| compound | case | method | remark | d_min(O–Hf) [angstrom] | max. O-Hf bond distance [angstrom] | O(surface)-Hf(adsorbate) bond distance [angstrom] |
|---|---|---|---|---|---|---|
| (-111)-oriented monoclinic HfO2 after surface hydroxylation (2.3 × 10¹⁴ terminal and 2.3 × 10¹⁴ bridging OH groups/cm²) | surface O atom (bonded to 3 Hf, and to Hf of the adsorbate; 1.1 Å below the adsorbate-free surface's top heavy atom) beside intact adsorbed HfCl4, at a coverage of 0.76/nm² | r2SCAN+rVV10 | partly dissociated, with a bond stretched by over 18%; at best metastable, as a reacted form is lower; a bond of the surface opens | 2.25 | 2.30 | 2.21 |